Formula  Space group  Functional  Remark  Excess enthalpy over a mechanical mixture of P1 BaAg2SnS3Se and P1 BaAg2SnTe3Se [meV atom⁻¹]
BaAg2SnTeS2Se  P1  DFT-HSE06  doubtful: it includes the strain energy of another functional's geometry  21.68
BaAg2SnTe2SSe  P1  MACE-MPA-0 (machine-learned potential)  doubtful: the cell and its end members may not have kept one structure  10.83